Simulation summary

Task: estimate the DFT (PBE) result for tetragonal Si$_{4}$C$_{3}$Ge [P-4m2].
Answer: N(E) within ~0.2 eV of E$_{F}$ 0.180 states/eV per atom

Q: What does DFT (PBEsol) give for cubic triiron aluminide [Fm-3m] (at 10 GPa) (remark: doubtful: the average over energy may be far from the value at the Fermi level itself, and can even change the other way)?
A: The N(E) within ~0.2 eV of E$_{F}$ is 0.958 states/eV per atom and the electron spin polarization in an energy window around E$_{F}$ is -9.59 %.

Q: What does r2SCAN meta-GGA give for cubic Mg-W compound MgW$_{2}$ [Fd-3m]?
A: The N(E) within ~0.2 eV of E$_{F}$ is 0.951 states/eV per atom, the G$_{H}$ is 67.54 GPa, the modulus of elasticity (Hill average) is 179.3 GPa, the elastic stiffness coefficient c$_{11}$ is 239.2 GPa, the elastic stiffness coefficient c$_{12}$ is 140.6 GPa and the elastic stiffness coefficient c$_{44}$ is 83.39 GPa.

Task: estimate the r2SCAN meta-GGA result for an ultrathin sheet of tungsten zirconium titanium sulfide WZrTiS$_{6}$.
Answer: N(E) within ~0.2 eV of E$_{F}$ 0.603 states/eV per atom

Q: What does DFT (PBEsol) give for ThGeSe [I4/mmm] (+1.2% uniaxial strain along [100]) (remark: doubtful)?
A: The N(E) within ~0.2 eV of E$_{F}$ is 0.197 states/eV per atom.

Q: What does TPSS give for tetragonal lead carbide PbC$_{3}$ [P-4m2] (on the lattice of SnC3)?
A: The N(E) within ~0.2 eV of E$_{F}$ is 0.056 states/eV per atom.

Task: estimate the DFT (PBEsol) result for B2 rhodium aluminide (at 2.5 GPa).
Answer: N(E) within ~0.2 eV of E$_{F}$ 0.261 states/eV per atom, mean Fermi velocity ⟨v$_{F}$⟩ 5.768 10⁵ m/s, isotropically averaged Drude plasma energy 4.942 eV and mean ρ$_{0}$ × λ over crystal directions 16.96 10⁻¹⁶ Ω m²

Q: What does DFT (PBEsol) give for B2 MgAu [Pm-3m]?
A: The N(E) within ~0.2 eV of E$_{F}$ is 0.282 states/eV per atom and the mean Fermi velocity ⟨v$_{F}$⟩ is 13.43 10⁵ m/s.